Computed values

a-Ca₀.₈Si₀.₂O₁.₂ on a GaN substrate | r2SCAN with hybrid band edges (remark: a learned potential made the glass; this method failed a lab check: barrier for electrons) | electron injection barrier 1.826 eV